Ca3N2 in R-3c; LDA; computed band gap: 0.8 eV; vs expt.: Ca3N2 (α, anti-bixbyite, Ia-3): band gap 1.55 eV
SrPbMo2O8 in I-4, -1.6% uniaxial strain along [001]; HSE06; computed band gap: 4.3 eV
HoNiBi in F$\bar{4}$3m; PBEsol; computed band gap: 0.0 eV
MnB$_{2}$GeO$_{6}$ in R$\bar{3}$, ferromagnetic (0001) planes stacked antiferromagnetically; HISS; computed band gap: 6.5 eV
Y$_{2}$ZnSi in P4/mmm; TM; computed band gap: 0.0 eV
Ru$_{7}$Rh$_{2}$Ni in P3m1, biaxially strained by -4.5% in the (0001) plane, cell otherwise fixed; r2SCAN; computed band gap: 0.0 eV
Na$_{4}$BaAs$_{2}$ in R$\bar{3}$m; HLE16; computed band gap: 1.4 eV
MgPbSSe in R3m; PBEsol; computed band gap: 0.7 eV